ThRu [Cmcm] by PBEsol+SOC => plasma energy 3.7 eV, root mean square Fermi speed 0.42 ×10⁶ m/s, states of both spins at Fermi level 0.64 per eV per atom, electron phonon coupling lambda 0.37, transport electron phonon coupling 0.39, phonon energy below which half of the transport coupling lies 12 meV